First-principles data

Within r2SCAN+rVV10, monoclinic Pb3Po2I2 (C2/m, No. 12) is found to have an electron effective mass along the b axis of 0.13 m_0, an electron effective mass at 6° from the a axis of 0.28 m_0 and an effective electron mass at 6° to the ab-plane normal of 0.73 m_0.

tetragonal Ba2HfTiN4 (P4mm, No. 99) was studied in DFT (r2SCAN), where its effective mass of conduction electrons within the a–b plane equals 0.24 m_0.

Bi4MnSe7 (Cm) was studied in r2SCAN+rVV10, where its electron effective mass along the b axis equals 0.13 m_0, its electron effective mass along a equals 0.20 m_0 and its electron effective mass perpendicular to the ab plane equals 20 m_0.

triclinic Rb2PbRhCl8 (P-1, No. 2) was studied in r2SCAN+rVV10, where its electron effective mass along the b axis equals 1.1 m_0.

orthorhombic SbOF3 (Cmcm, No. 63) was studied in r2SCAN+rVV10, where its electron effective mass along the b axis equals 0.45 m_0, its conduction-band effective mass along c equals 0.45 m_0 and its electron effective mass along a equals 0.95 m_0.

SrBi2ZrO6 (R3) was studied in DFT (r2SCAN), where its effective mass of conduction electrons within the a–b plane equals 1.2 m_0 and its conduction-band effective mass along c equals 0.79 m_0.

orthorhombic Ba2CeS4 (Pbam, No. 55) was studied in r2SCAN+rVV10, where its conduction-band effective mass along c equals 24 m_0.

Rb4PdAs2S8 (P-1) was studied in r2SCAN+rVV10, where its effective electron mass at 11° to the a* axis equals 1.0 m_0, its electron m* at 11° relative to the c axis equals 3.7 m_0 and its effective electron mass at 4° to the b* axis equals 8.4 m_0.

Fr2LiGaF6 (P-3m1) was studied in DFT (r2SCAN), where its effective mass of conduction electrons within the a–b plane equals 0.44 m_0 and its conduction-band effective mass along c equals 0.41 m_0.

Within DFT (r2SCAN), monoclinic Li3US4 (P2/c, No. 13) is found to have a conduction-band effective mass along c of 19 m_0.

Within r2SCAN+U, Ca2AlMoO5 (Cc) is found to have an effective electron mass at 16° to the a* axis of 0.40 m_0, an electron m* at 16° relative to the c axis of 0.57 m_0 and an electron effective mass along the b axis of 0.61 m_0.

monoclinic InNb(PO4)2 (C2/m, No. 12) was studied in DFT (r2SCAN), where its electron effective mass along the b axis equals 0.71 m_0, its effective electron mass m*e (∥ [10−1]) equals 4.1 m_0 and its effective electron mass m*e (∥ [101]) equals 5.5 m_0.